Calculated properties

Task: estimate the HSE06+rVV10 on r2SCAN+rVV10 geometries result for one Pb atom on suspended single-layer 1H-WS$_{2}$ with a vacancy cluster of one W plus its six nearest-neighbour S atoms (where it lands, in a periodic sheet of 74 atoms).
Answer: highest filled level relative to the vacuum (on the atom's side) -6.06 eV and lowest empty level relative to the vacuum (on the atom's side) -5.14 eV

Q: What does r2SCAN on r2SCAN+rVV10 geometries give for a surface O atom (bonded to 3 Hf; 3.9 Å below the adsorbate-free surface's top heavy atom) beside reacted F2 (split into 2 × F (on Hf)) on OH-terminated amorphous HfO$_{2}$ (6.7 OH nm⁻²) (coverage 0.84 per nm²) (remark: one small patch, and a learned potential made the glass; other products may be lower)?
A: The Bader charge of O (ground state) is -1.27 e and the Bader charge of O (with the core hole, counting its charge) is -0.78 e.

Task: estimate the PBE0-D3(BJ) result for the gas-phase reaction Rh(hfac)(CO)2 + H2 → RhH(CO)2 + Hhfac (hfac: hexafluoroacetylacetonato).
Answer: magnitude of the transition state's imaginary frequency 502 cm-1, H-H distance in the transition state (breaking bond) 0.932 Å, Rh-O distance in the transition state (breaking bond) 3.077 Å, O-H distance in the transition state (forming bond) 1.388 Å and Rh-H distance in the transition state (forming bond) 1.703 Å

Task: estimate the r2SCAN+rVV10 result for Nb_Mo in free-standing monolayer 2H-MoS$_{2}$ under 4% biaxial tensile strain (remark: not checked against measurements).
Answer: formation energy when neutral (from bcc Nb and bcc Mo) -1.05 eV